First-principles data

PbTiAs2O8 (C2/m, monoclinic), +3% (010) biaxial strain
functional: r2SCAN meta-GGA
electron effective mass: 1.34 m_e

cubic pyrochlore Ca2Ta2O7, uniaxially strained by +0.5% along [110]
functional: DFT (PBEsol)
electron effective mass: 0.69 m_e

CdTiSi2O7 (C2, monoclinic)
functional: DFT (PBEsol)
remark: doubtful
electron effective mass: 1.89 m_e

KMgBiI6 (P312), +1.5% biaxial strain in the (0001) plane
functional: TASK
electron effective mass: 1.41 m_e